DFT results

With r2SCAN with semicore states, we obtain for an O atom (bonded to 2 In and 2 Zn at 1.89 to 2.19 Å) in low-density a-InGaZnO₄ (ρ = 5.24 g/cm³) (defect-free, quenched sample 8) (remark: such values missed their lab check; a learned potential made the glass; the sign means little, as η is near 1) a ¹⁷O C_Q of 1.57 MHz.
With HSE06 on r2SCAN geometries, we obtain for an O atom (bonded to 2 In and 1 Zn; 3.82 Å from the defect) at interstitial H (charge +1; as a hydroxyl; nearest metals Zn at 2.5 Å, In at 2.6 Å, Ga at 2.6 Å, In at 3.3 Å and Ga at 3.4 Å) in amorphous In-Ga-Zn oxide (In:Ga:Zn = 4:2:3) (remark: such values missed their lab check; a learned potential made the glass; includes a lasting rearrangement of the glass) a ¹⁷O C_Q of -3.72 MHz.
With r2SCAN, we obtain for an O atom (bonded to 3 Ga; 2.70 Å from the defect) at an O vacancy holding one H (charge -1; as H on metal; the missing O was bonded to 2 In and 1 Ga; nearest metals Ga at 1.8 Å, In at 2.2 Å, In at 2.4 Å, Ga at 3.4 Å and Zn at 3.5 Å) in amorphous In-Ga-Zn oxide (In:Ga:Zn = 3:1:2) (remark: such values missed their lab check; a learned potential made the glass; it may ionize in a larger cell; metals trap two of the electrons, and in HSE06 such forms are almost never as stable as charge +1) a ¹⁷O C_Q of 5.80 MHz and an EFG asymmetry parameter η of 0.22.
Calculations on an O atom (bonded to 4 In; 3.29 Å from the defect) at an O vacancy (charge +2; the missing O was bonded to 3 In; nearest metals In at 2.2 Å, In at 2.3 Å, In at 2.3 Å, In at 3.6 Å and In at 3.6 Å) in non-crystalline In-Ga oxide of metal composition In:Ga = 3:1 with HSE06 on r2SCAN geometries (remark: such values missed their lab check; a learned potential made the glass) yield a ¹⁷O C_Q of 2.49 MHz.
Calculations on an O atom (bonded to 4 In at 2.13 to 2.22 Å) in amorphous In-Ga-Zn oxide (In:Ga:Zn = 2:1:1) (defect-free, quenched sample 4) with r2SCAN (remark: such values missed their lab check; a learned potential made the glass) yield a ¹⁷O C_Q of 1.41 MHz and an EFG asymmetry parameter η of 0.81.
Calculations on an O atom (bonded to 2 Ga and 1 Zn; 3.27 Å from the defect) at an O vacancy (charge 0; the missing O was bonded to 1 Ga and 2 Zn; nearest metals Zn at 1.4 Å, Ga at 1.5 Å, Zn at 2.2 Å, Ga at 3.2 Å and Ga at 3.5 Å) in non-crystalline Ga-Zn oxide of metal composition Ga:Zn = 1:2 with r2SCAN (remark: such values missed their lab check; a learned potential made the glass; the sign means little, as η is near 1) yield a ¹⁷O C_Q of 4.89 MHz and an EFG asymmetry parameter η of 0.93.
With LAK on r2SCAN geometries, we obtain for an O atom (bonded to 4 In; 3.96 Å from the defect) at an O vacancy holding one H (charge -1; as H on metal; the missing O was bonded to 3 In; nearest metals In at 2.1 Å, In at 2.1 Å, In at 3.1 Å, In at 3.6 Å and Ga at 3.7 Å) in amorphous multicomponent oxide with In, Ga and Zn cations in a mole ratio of 10:1:1 (remark: such values missed their lab check; a learned potential made the glass; it may ionize in a larger cell; metals trap two of the electrons, and in HSE06 such forms are almost never as stable as charge +1; includes a lasting rearrangement of the glass) a ¹⁷O C_Q of 1.51 MHz.
Calculations on an O atom (bonded to 1 In and 3 Zn; 3.35 Å from the defect) at an O vacancy (charge +2; the missing O was bonded to 1 In, 1 Ga and 2 Zn; nearest metals Zn at 1.7 Å, Zn at 2.1 Å, Ga at 2.3 Å, In at 2.7 Å and Zn at 3.1 Å) in amorphous multicomponent oxide with In, Ga and Zn cations in a mole ratio of 1:1:4 with r2SCAN (remark: such values missed their lab check; a learned potential made the glass) yield a ¹⁷O C_Q of -2.21 MHz and an EFG asymmetry parameter η of 0.73.
With r2SCAN, we obtain for an O atom (bonded to 4 In at 2.13 to 2.23 Å) in amorphous In-Ga-Zn oxide (In:Ga:Zn = 5:1:6) (defect-free, quenched sample 1) (remark: such values missed their lab check; a learned potential made the glass) a ¹⁷O C_Q of 2.14 MHz and an EFG asymmetry parameter η of 0.42.